{"formula": "3C-SiC", "sg": "F-43m", "case": "vacancy of C next to interstitial H, 3C polytype, charge +3, nearly C3v symmetry, atom: the defect's H, with 2 Si as neighbours", "xc": "r2SCAN", "remark": "the H fills the vacancy", "Si–H–Si bond angle [°]": 117}